Simulation summary

With ωB97M-V//ωB97X-D3(BJ), we obtain for gaseous IrO2(OH)2⁻ (anion of: dihydroxodioxoiridium) a ground-state spin multiplicity of 1.
Calculations on a Zn atom (bonded to 5 O; to 4 O without the defect; 3.53 Å from the defect) at interstitial H (charge -1; as a hydroxyl; nearest metals In at 2.4 Å, In at 2.5 Å, Ga at 2.6 Å, Zn at 2.7 Å and Zn at 2.8 Å) in amorphous indium gallium zinc oxide with an atomic ratio of In:Ga:Zn = 3:1:2 with HSE06 on r2SCAN geometries (remark: such values missed their lab check; a learned potential made the glass; metals trap two of the electrons, and in HSE06 such forms are almost never as stable as charge +1) yield a quadrupole coupling C_Q of ⁶⁷Zn of 9.6 MHz.
Calculations on the reaction CH2C(O)CHC(CH)O* → CH2C(O)CHC(C)O* + H* on Ru(10-11) with rev-vdW-DF2 yield a C-H distance in the transition state (breaking bond) of 1.53 Å, a magnitude of the transition state's imaginary frequency (rigid slab) of 774 cm-1, a net Bader charge on the adsorbate in the transition state of -1.38 e and a zero-point correction to the forward barrier of -0.11 eV.
Calculations on an O atom (bonded to 3 In and 1 Zn; 2.91 Å from the defect) at an O vacancy holding one H (charge +1; as H on metal; the missing O was bonded to 4 In; nearest metals In at 2.1 Å, In at 2.1 Å, In at 2.4 Å, In at 2.5 Å and In at 3.6 Å) in amorphous In-Zn oxide (In:Zn = 1:1) with LAK on r2SCAN geometries (remark: such values missed their lab check; a learned potential made the glass) yield a quadrupole coupling C_Q of ¹⁷O of 1.17 MHz.
With r2SCAN+rVV10 on rescaled rev-vdW-DF2 geometries, we obtain for Co in place of one Ir atom 4.4 Å below the Ir(111) surface (remark: the same calculation in rev-vdW-DF2 missed its lab check on pure metals) a substitution energy (Co taken from ferromagnetic solid Co, Ir returned to solid Ir) of 0.21 eV.
With CCSD(T)//ωB97X-D3(BJ), we obtain for the gas-phase dissociative electron attachment e⁻ + FeOF → FeO + F⁻ (remark: not checked against measurements; some of this molecule's thresholds have a large triples correction; a ground state's spin is unsure) a thermochemical threshold energy at 0 K of 1.92 eV.
With B2GP-PLYP-D3(BJ)//ωB97X-D3(BJ), we obtain for the gas-phase dissociative ionization e⁻ + C2F5 → CF3CF⁺ + F + 2 e⁻ (parent molecule: pentafluoroethyl radical) (remark: not checked against measurements) a thermochemical threshold energy at 0 K of 15.13 eV.
Calculations on wurtzite-structure AlN with 8.33% of its cation sites occupied by In ((0001) layer under equibiaxial strain of +1%, one Al44In4N48 special quasi-random cell, domain-wall-free polarity inversion through the h-BN-like layered structure) with r2SCAN+rVV10 yield a volume per cation site (at the transition state) of 19.42 Å³, a c/a ratio (at the transition state) of 1.408 and a calculated band gap (at the transition state) of 3.4 eV.
Calculations on Mo(cyclo-C(CH2)CHCHCHCHCH)* → Mo* + cyclo-C(CH2)CHCHCHCHCH* on Mo(110) with optB88-vdW//rev-vdW-DF2 (remark: the same calculation in rev-vdW-DF2 missed its lab check) yield an activation barrier from the adsorbed reactant of 0.61 eV.
With RPBE on rescaled rev-vdW-DF2 geometries, we obtain for the δ-Ni2Si(100) slab in which one Ni atom 3.8 Å below the Ni-terminated surface is replaced by Ge (cell edges b₀ < a₀ < c₀, Ge sits off the site in the optimized structure) (remark: the same calculation in rev-vdW-DF2 missed its lab check on pure metals; the clean slab may be magnetic; a host atom moved far off its site) a substitution energy (Ge taken from solid Ge, Ni returned to ferromagnetic solid Ni) of 1.61 eV.
With scalar-relativistic Hartree-Fock, we obtain for a neutral Fe atom interacting with a neutral Ni atom in vacuum (lowest-energy state found, with respect to the isolated atoms) (remark: not checked against measurements) an interaction energy (0.25 Å apart) of 7818.8 eV, an interaction energy (0.3 Å apart) of 5052.0 eV, an interaction energy (0.35 Å apart) of 3444.1 eV, an interaction energy (0.4 Å apart) of 2429.8 eV, an interaction energy (0.45 Å apart) of 1663.4 eV and an interaction energy (0.5 Å apart) of 1157.8 eV.
With ωB97M-V/SMD//B3LYP-D4, we obtain for the third transition state in the aqueous cleavage of the Si-O bond of SiF3-OB(OH)3⁻ (a cluster model of borosilicate glass) by HF with H3O⁺ (3 further explicit waters, etchant at 1 mol/L, its parts already together, associative path; at this point: Si-O forms) a Si-O Wiberg bond order (bond to the leaving group) of 0.54, an intrinsic atomic orbital charge on the central Si of 2.06 e, an intrinsic atomic orbital charge on the leaving O of -0.73 e and a Si-O Wiberg bond order (forming bond) of 0.04.
With scalar-relativistic r2SCAN, we obtain for an isolated pair of neutral Al and Te atoms (lowest electronic state found, relative to the separate atoms) (remark: not checked against measurements) an interaction energy (1.1 Å apart) of 75.58 eV, an interaction energy (1.2 Å apart) of 51.08 eV, an interaction energy (1.3 Å apart) of 34.68 eV, an interaction energy (1.4 Å apart) of 23.21 eV, an interaction energy (1.5 Å apart) of 14.95 eV and an interaction energy (1.6 Å apart) of 8.968 eV.
With r2SCAN ΔSCF on r2SCAN+rVV10 geometries, we obtain for a Cl atom (bonded to Al of the surface) of reacted AlMe2Cl (split into C2H6Al (on Al and O) and Cl (on Al)) on bare non-crystalline Al2O3 (coverage = 0.90/nm2) (remark: its lab check passed, but had no case like this; one small patch, and a learned potential made the glass; other products may be lower) a core-level Cl 2p3/2 binding energy (from the vacuum level of the adsorbate-free surface, calibrated to one measured line) of 204.33 eV.
With ωB97M-V//ωB97X-D3(BJ), we obtain for the gas-phase dissociation SnMeF → SnF + CH3 (remark: not checked against measurements) a bond dissociation energy at 0 K of 2.42 eV.
With PBE0-D3(BJ)//ωB97X-D3(BJ), we obtain for dissociative electron capture by gaseous IrBr(CO)2 to form the IrBr(CO)⁻ anion and neutral CO (remark: not checked against measurements) a thermochemical threshold energy at 0 K of -0.52 eV.
Calculations on 2H-MoSe2 (P63/mmc) substitutionally doped with arsenic to 5.0×10²⁰ cm⁻³ (1.56% of the selenium sites) (layered bulk, periodic dopants (q = 0), undoped r2SCAN+rVV10 cell, w/o SOC) with r2SCAN on r2SCAN+rVV10 geometries (remark: not checked against measurements) yield a shift of the valence band edge on doping (aligned at the host's cores) of 0.057 eV, a spectral weight kept by the valence band edge of 96 %, a share of the valence band edge on As of 2.1 %, a shift of the conduction band edge on doping (aligned at the host's cores) of 0.020 eV, a spectral weight kept by the conduction band edge of 99 % and a share of the conduction band edge on As of 0.2 %.
With HSE06 on r2SCAN geometries, we obtain for the P42/mnm phase of SnO2 containing 1.7×10²¹ bismuth atoms per cm³ in place of 6.25% of its tin atoms (neutral dopants on a regular lattice, r2SCAN cell of the dopant-free crystal, SOC off) (remark: not checked against measurements) a calculated mean energy of the majority-spin Bi s level in the gap (above the valence band edge) of 1.87 eV, a calculated bottom of the majority-spin Bi s level in the gap (above the valence band edge) of 1.80 eV, a calculated top of the majority-spin Bi s level in the gap (above the valence band edge) of 1.95 eV, a filling of the majority-spin Bi s level in the gap of 100 % and a share on Bi of the majority-spin Bi s level in the gap of 33 %.
With r2SCAN ΔSCF on r2SCAN+rVV10 geometries, we obtain for a Cl atom (bonded to Hf; accepting an H bond from O; one of 4 alike) of intact adsorbed HfCl4 on amorphous SiO2 surface with OH at an areal density of 4.1 nm⁻² (coverage = 0.69/nm2) (remark: not checked against measurements; one small patch, and a learned potential made the glass; the surface is metastable, as it has a lower form) a core-level Cl 2p3/2 binding-energy shift (relative to Cl bonded to Hf in gaseous HfCl4) of -1.96 eV, an initial-state part of the Cl 2p3/2 shift (relative to Cl bonded to Hf in gaseous HfCl4) of -1.16 eV and a final-state (screening) part of the Cl 2p3/2 shift (relative to Cl bonded to Hf in gaseous HfCl4) of -0.80 eV.
With optB88-vdW//rev-vdW-DF2, we obtain for the reaction Ti(N(CH3)2)2(Cp)* → Ti(N(CH3)2)2* + (Cp)* on Al-terminated γ-TiAl(110) (remark: the same calculation in rev-vdW-DF2 missed its lab check; the saddle has no imaginary mode on a rigid slab; DFT didn't follow the whole path) an activation barrier from the adsorbed reactant of 1.42 eV.
With HSE06 on r2SCAN geometries, we obtain for an O atom (neighbours Ga at 1.83 Å (which has 3 O), Ga at 1.88 Å (5 O), In at 2.13 Å (5 O); 3.09 Å from the defect) at an O vacancy (charge +1; the missing O was bonded to 2 Ga and 1 Zn; nearest metals Ga at 1.8 Å, Zn at 2.0 Å, In at 2.5 Å, Ga at 3.0 Å and Zn at 3.2 Å) in amorphous indium gallium zinc oxide with an atomic ratio of In:Ga:Zn = 2:3:1 (remark: not checked against measurements; a learned potential made the glass; it may ionize in a larger cell; this form is never the stable one in HSE06) an isotropic ¹⁷O hyperfine coupling of -62.4 MHz, a principal ¹⁷O hyperfine value (smallest in size) of -55.6 MHz, a principal ¹⁷O hyperfine value (middle in size) of -56.1 MHz and a principal ¹⁷O hyperfine value (largest in size) of -75.4 MHz.
Calculations on Mg on In's site in wurtzite InN in P63mc (charge -1, no free-carrier scattering, 1e20 defects/cm³) with r2SCAN + T-matrix and Boltzmann transport (remark: this method missed its lab check on dopants that give free carriers; the defect's scattering is probably a little low) yield a mean phonon-defect scattering rate (0.5 THz) of 0.014 ns⁻¹, a mean phonon-defect scattering rate (1 THz) of 0.22 ns⁻¹, a mean phonon-defect scattering rate (1.5 THz) of 1.1 ns⁻¹, a mean phonon-defect scattering rate (2 THz) of 3.3 ns⁻¹, a mean phonon-defect scattering rate (3 THz) of 30 ns⁻¹ and a mean phonon-defect scattering rate (4 THz) of 57 ns⁻¹.
With transition-state theory on ωB97M-V//PBE0-D3(BJ), we obtain for the gas-phase reaction SiCl4 + HF → SiFCl3 + HCl (remark: not checked against measurements; the barrier from the reactants' complex may be much higher) a log10 of the rate per molecule in s⁻¹ under 100 Pa of the co-reactant (200 °C) of -9.8, a log10 of the rate per molecule in s⁻¹ under 100 Pa of the co-reactant (300 °C) of -7.5 and a log10 of the rate per molecule in s⁻¹ under 100 Pa of the co-reactant (400 °C) of -5.8.
With ωB97X-D3(BJ), we obtain for gaseous GeH2I2⁺ (doublet, rearranged, cation of: diiodogermane) a shortest Ge-H distance of 1.515 Å and a shortest Ge-I distance of 2.509 Å.
Calculations on the reaction EtOH → OEt* + H* (by O-H scission; EtOH = ethanol) on clean Pt(111) (10 Pa gas pressure, 1.07 nm² cell) with transition-state theory on rev-vdW-DF2//r2SCAN+rVV10 (remark: this method missed its lab check on sticking probabilities; assumes that the H is carried off; its electronic state is in doubt; with estimated vibrations) yield a log10 of the net rate per site in s⁻¹, ignoring competing reactions (150 °C) of -0.8, a log10 of the net rate per site in s⁻¹, ignoring competing reactions (250 °C) of -0.6, a log10 of the net rate per site in s⁻¹, ignoring competing reactions (350 °C) of -0.5 and a log10 of the net rate per site in s⁻¹, ignoring competing reactions (450 °C) of -0.4.
Calculations on Zr-doped polar orthorhombic HfO2 (Pca2₁) with Zr on 25% of cation sites (σ = 0, Hf24Zr8O64 SQS (one configuration), monodomain, direction 1 = longest axis, direction 3 = +P defined from the fluorite structure) with HSE06 hybrid DFT (remark: not checked against measurements) yield an elastic constant C11 of 378 GPa, an elastic constant C22 of 420 GPa, an elastic constant C33 of 411 GPa, an elastic constant C23 of 133 GPa, an elastic constant C13 of 107 GPa and an elastic constant C12 of 144 GPa.
Calculations on perovskite SrTiO3 with 6 La for Sr and 6 Al for Ti in 8 formula units (one quasi-random cell, stress-free, space group Ama2, pseudocubic axes a ≤ b ≤ c) with PBEsol on r2SCAN+rVV10 geometries (remark: this method missed its lab check) yield an optical permittivity along a of 5.05, an optical permittivity along b of 5.01 and an optical permittivity along c of 5.01.
Calculations on a N interstitial complexed with a N interstitial (N(i)–N(i)) in monoclinic hafnium oxide (charge -1, Ci symmetry, local vibrational mode: the only one, mainly a stretch of N-N) with r2SCAN meta-GGA (remark: its lab check passed, but had no case like this) yield an isotope shift of the harmonic wavenumber (¹⁵N in place of ¹⁴N at both of the defect's N) of -68.7 cm-1.
Calculations on the gas-phase reaction Hf(CH3O)3Cp + HOSiH2OSiH2OH → Hf(OSiH2OSiH2OH)(CH3O)2Cp + CH3OH (path: direct proton transfer from the second OH; second reactant: a molecular model of a pair of neighbouring silanols; surface modeled: silica) with PBE0-D3(BJ)//ωB97X-D3(BJ) (remark: not checked against measurements; the saddle lies below the separated products) yield an activation enthalpy at 298 K (from separated reactants, singlet path) of -55.5 kJ/mol.
Calculations on an isolated pair of neutral Y and Te atoms (lowest electronic state found, spin-unrestricted) with scalar-relativistic r2SCAN yield an expectation value of S² (0.8 Å apart) of 0.75, an expectation value of S² (0.9 Å apart) of 0.75, an expectation value of S² (1 Å apart) of 0.75, an expectation value of S² (1.1 Å apart) of 0.75, an expectation value of S² (1.2 Å apart) of 3.76 and an expectation value of S² (1.3 Å apart) of 3.76.
With rev-vdW-DF2, we obtain for Co(CH3C(O)CHC(CH2)O)(acac) adsorbed on Al/Co-terminated CoAl(110) (acac: acetylacetonate) (remark: this method missed its lab check; the program warned about an electronic state) a formation energy (against Co(s), CH4(g), H2O(g) and H2(g)) of 8.73 eV.
Calculations on the aqueous oxidation of the Si-H bond of Si(OSiH3)(SiH3)2-H (a cluster model of silicon's native oxide) by H2O2 (stepwise oxidation mechanism, 3 additional explicit waters, etchant concentration 1 mol/L) with LC-ωPBE-D3(BJ)/SMD//B3LYP-D4 (remark: this method missed its lab check; in ωB97M-V/SMD it lies below a neighboring minimum, so is no barrier from that side) yield a Gibbs energy of the first transition state relative to the separated reactants (Si-O forms and 2 H transfers, 25 °C) of 73.0 kJ/mol.